{"formula": "orthorhombic ordered Mg0.25Zn0.75S0.5Se0.5", "sg": "Pmm2, No. 25", "case": "with the lattice vectors of CdZn3S2Se2", "xc": "PET-MAD-S 1.6 (machine-learned potential)", "incompressibility [GPa]": 57}
{"formula": "rhombohedral ScInGaAlS6", "sg": "R3, No. 146", "xc": "DFT (PBEsol)", "incompressibility [GPa]": 69}
{"formula": "monoclinic NiAg3Cu4", "sg": "P2/m, No. 10", "xc": "DFT (PBEsol)", "incompressibility [GPa]": 151}
{"formula": "orthorhombic MnFe2Co2", "sg": "Fmm2, No. 42", "xc": "MEAM (force field)", "incompressibility [GPa]": 188}
{"formula": "cubic nickel digermanide (NiGe2)", "sg": "Fm-3m, No. 225", "xc": "DFT-LDA", "incompressibility [GPa]": 134}
{"formula": "trigonal Ca2HgO3", "sg": "P-3m1, No. 164", "xc": "PBEsol+D3(BJ)", "remark": "doubtful: the cell is unstable against strain in DFT", "incompressibility [GPa]": 129}
{"formula": "cubic Hf6AlGaN", "sg": "F-43m, No. 216", "xc": "PET-OMat-S (machine-learned potential)", "incompressibility [GPa]": 132}
{"formula": "Ca2TlGaN2", "sg": "P4mm", "xc": "SevenNet-0 (machine-learned potential)", "incompressibility [GPa]": 54}
{"formula": "tetragonal CoNi12Au3", "sg": "P4/mmm, No. 123", "xc": "PET-OMat-S (machine-learned potential)", "incompressibility [GPa]": 188}
{"formula": "tetragonal carbon dioxide (CO2)", "sg": "P4_2/mnm, No. 136", "experimental value": "CO2 (I, Pa-3): bulk modulus = 6 GPa (high-pressure phase, zero-pressure value)", "xc": "r²SCAN+D3(BJ)", "incompressibility [GPa]": 9}
{"formula": "triclinic Mo2VTe4", "sg": "P-1, No. 2", "xc": "PET-OMat-S (machine-learned potential)", "incompressibility [GPa]": 45}
{"formula": "monoclinic Ba6Au3Sb2As", "sg": "C2/m, No. 12", "case": "C2/m configuration", "xc": "PET-OMat-S (machine-learned potential)", "incompressibility [GPa]": 31}